DFT results

According to r2SCAN+rVV10, a C atom (in C5H9N2, which has no bond to the surface; bonded to 3 H and N; C-N 1.45 Å) of reacted 1,3-dimethylimidazol-2-ylidene (turned into C5H9N2 (with H from the slab, with no bond to the surface)) on amorphous SiO2 with 2.1 OSiMe3 and 2.1 OH per nm² (coverage 0.69 per nm²) (remark: one small patch, and a learned potential made the glass; the surface is metastable, as it has a lower form; other products may be lower) has a C-H bond distance of 1.09 Å and a vertical offset Δz from the highest non-H atom of the pre-adsorption surface of -0.5 Å.